Simulation summary

DFT (r2SCAN) gives intermetallic VCr2Fe6 (No. 71) (remark: doubtful: the cell and its end members may not have kept one structure) a formation energy referenced to the I4/mmm phases of VCr8 and VFe8 of 66.37 meV per atom.